First-principles data

1. gas-phase abstraction Ta((CH3)3CN)(N(CH3)2)3 + CH3 → Ta(CH3C(CH2)(CH3)N)(N(CH3)2)3 + CH4: ωB97M-V//ωB97X-D3(BJ) (remark: this method missed its lab check on activation energies) activation enthalpy at 298 K relative to the separated reactants on the doublet surface 53.3 kJ/mol
2. a-InZnO (In:Zn = 1:3), Zn atom (neighbours O at 1.86, 1.89 and 1.94 Å; nearest metal Zn at 3.04 Å; 2.13 Å from the defect) at an O vacancy (charge +2; the missing O was bonded to 1 In and 3 Zn; nearest metals Zn at 2.1 Å, Zn at 2.1 Å, In at 2.5 Å, Zn at 2.8 Å and In at 3.3 Å): DFT-r2SCAN (remark: such values missed their lab check; a learned potential made the glass) zinc-67 quadrupolar coupling C_Q 52.4 MHz, asymmetry parameter of the nuclear quadrupole interaction 0.39